Computed values

SrGaGeH [No. 156] | r²SCAN | computed band gap 0.85 eV
NiTa3S6 [P6322] | r²SCAN | nearest neighbours (Ni–S) 2.41 Å | nearest neighbours (Ta–S) 2.46 Å
HfZrON2 [I4mm], at 600 K | r²SCAN | frequency below which heat is carried (50%) 57 cm-1 | frequency below which heat is carried (90%) 404 cm-1
ZrCoBi [F-43m], holes | r2SCAN + SOC (remark: The undoped crystal's own electrons and holes change the coefficient by 10 μV/K or more up to 10¹⁹ per cm³ at 900 K, and the second set's often at heavier doping and lower temperature too. Those values hang on the gap, and on giving electrons and holes the same relaxation time. HSE06 gives these bands a gap of 1.24 eV) | highest power factor over relaxation time (300 K) 38 ×10¹⁰ W/(m K² s) | highest power factor over relaxation time (600 K) 95 ×10¹⁰ W/(m K² s) | highest power factor over relaxation time (900 K) 130 ×10¹⁰ W/(m K² s)